Crystal & Space group & Case & Theory & Remark & Result & experiment \\
\hline
HfZrSiGeTe$_{8}$ & - & 2D sheet, +2% uniaxial strain along a shortest lattice vector, other dimensions held & optB88-vdW & - & hole effective mass (harmonic mean over directions) 0.385 m₀ & - \\
zinc-blende aluminum monophosphide & - & -1.5% uniaxial strain along [110] & PBEsol & - & density 2.371 g/cm^3; nearest-neighbor distance averaged over all atoms 2.358 Å; shortest Al nearest-neighbour distance 2.358 Å; longest Al bond length in the first coordination shell 2.367 Å; mean lateral strain ε$_{lat}$ 0.390 % & unstrained AlP (cubic, F-43m): density 2.4 g/cm³ (300 K) \\
LaPdFeGe2 & F222 & - & PBEsol & - & net magnetic moment μ 0.0 μ_B/atom & - \\
Zn$_{6}$S$_{3}$SeTe$_{2}$ & P3m1, #156 & - & PBEsol & - & V/N 23 Å^3/atom & - \\
ScGaAlN$_{3}$ & I4mm, #107 & -3% uniaxial strain along [110] & MACE-MPA-0 (machine-learned potential) & - & V/N 10 Å^3/atom & - \\
NaLiClBr & R3m, #160 & -2.25% uniaxial strain along [0001] & GW (G₀W₀@PBE) & - & calculated E$_{gap}$ 7.1 eV & - \\
Be$_{4}$MnZn & F$\bar{4}$3m, #216 & - & PW91 & - & V/N 10 Å^3/atom & - \\
1T-tungsten(IV) sulfide & - & - & PBE & doubtful: it includes the strain energy of another functional's geometry & ΔE relative to R3m 293.9 meV/atom & - \\
LiCuBr2 & Pmn21 & on the lattice of LiCuCl2 & PBEsol & - & static relative permittivity 10 & - \\
AuInSn$_{2}$ & P$\bar{6}$m2, #187 & - & MACE-MPA-0 (machine-learned potential) & - & V/N 27 Å^3/atom & - \\
CuZnO$_{2}$ & P$\bar{4}$m2, #115 & - & SevenNet-l3i5 (machine-learned potential) & without LO-TO splitting & highest Γ-point phonon frequency 439 cm⁻¹ & - \\
Sc$_{2}$AlIn$_{3}$N$_{6}$ & C2/m, #12 & +2.25% shear strain between [100] and [010] & LDA & - & calculated minimum direct band gap 2.528 eV & - \\
CdHg$_{2}$Te$_{3}$ & C2, #5 & +1.5% uniaxial strain along [100], other dimensions held & PBE+D4 & - & hole effective mass (harmonic mean over directions) 0.540 m₀ & - \\
CsAuC$_{2}$N$_{2}$ & R$\bar{3}$, #148 & - & PBEsol & - & V/N 28 Å^3/atom & - \\
Hf2Zr2CN3 & R-3m & +3% biaxial strain in the (0001) plane & PBE & - & ε$_{⊥}$ (normal to the (0001) plane) -2.049 % & - \\
SnSi$_{3}$Ge$_{4}$ & P3m1, #156 & +1% biaxial strain in the (11-20) plane & PBE & - & mean density of states in a window of roughly ±0.2 eV centred on E$_{F}$ 0.030 states/eV per atom & - \\